Computed values

With ωB97M-V//r2SCAN+rVV10, we obtain for the reaction O-H* + HfCp(NMe2)3 → O-Hf(C5H5)(NMe2)2* + HNMe2 (HfCp(NMe2)3 = (cyclopentadienyl)tris(dimethylamido)hafnium) on methylated amorphous SiO2 as a model for SiOCH, with 2.8 Si–CH3 nm⁻² and 1.4 OH nm⁻² (1.45 nm² cell) (remark: r2SCAN+rVV10 missed its lab check on barriers; one patch of a glass that a learned potential made; the slab may have a lower form) an activation barrier (from the adsorbed state) of 0.19 eV and a transition-state energy (relative to the separated reactants) of -0.85 eV. Calculations on the reaction pyridine → C5H5N* (in which the surface's Si-Si bond parts) on H-capped silicon (100)-(2×1) surface, one H on each atom of the dimers (1.18 nm² cell) with HSE06-D3(BJ)//r2SCAN+rVV10 (remark: r2SCAN+rVV10 missed its lab check on barriers) yield an activation barrier (from the adsorbed state) of 0.87 eV and a transition-state energy (relative to the separated reactants) of 0.52 eV.